PBEsol predicts that ordered In0.5Al0.5As0.25Sb0.75 [Imm2, orthorhombic] (at 2 GPa) has a N(E) within ~0.2 eV of E_F of 0.476 states/eV per atom.
r2SCAN+D3(BJ) predicts that orthorhombic Sb2Se3 [Pnma, orthorhombic] (+3% biaxial strain in the (100) plane) has a hole conductivity effective mass (directional harmonic mean) of 0.911 m0, a strain energy per atom of 9.997 meV per atom and an average in-plane stress (tensile positive) of 1.851 GPa.